Computed values

an O dangling bond backed by a single Hf near the interface of amorphous HfO₂ deposited on monolayer WS₂ (2.0 Å into the amorphous HfO2 from interface 1) was studied in HSE06+D3(BJ) (remark: one site in one model; this method missed its lab check), where its E(+1/-1) − E_v, 1L-WS₂ equals 0.44 eV.